r2SCAN+D3(BJ) predicts that the As$_{O}$ defect (site 2 of 2) in LiC$_2$HO$_2$ (P-1, no. 2) (on 1 of 16 sublattice sites) (remark: doubtful: the cell isn't fully relaxed) has a substitutional energy of 5.7 eV. LDA gives the Cl$_{S}$ defect (site 4 of 4) in V$_2$TaMoS$_8$ (P-6m2, no. 187) (on 1 of 24 sublattice sites) (remark: doubtful: it includes the strain energy of another functional's geometry) a substitutional energy of -0.8 eV.